Calculated properties

Compound  Space group  Functional  Result
triclinic C₁₄H₄Se₁₂  #2  rVV10  computed band gap E_g 0.70 eV
hexagonal PtCd₁₅  #187  PET-OMAD-S (machine-learned potential)  C44 19.66 GPa; Poisson's ratio from the Hill-averaged bulk and shear moduli 0.400; longitudinal sound velocity v_l (polycrystalline) 2.997 km/s; polycrystalline transverse sound velocity 1.225 km/s; Debye temperature from elastic constants 152.8 K
Zr3CrIn2C2  P3m1  r²SCAN+rVV10  atomic volume 17.0 Å^3/atom
tetragonal TaFeNi₂  #123  BEEF-vdW  density of electronic states g(E) within roughly 0.2 eV on either side of the Fermi level 0.814 states/eV per atom; mean magnitude of the group velocity on the Fermi surface 1.863 10⁵ m/s; DOS spin polarization near E_F -90.40 %; largest single-site spin moment (m_max) 1.143 μB; relative energy vs. the Amm2 polymorph 1.54 meV/atom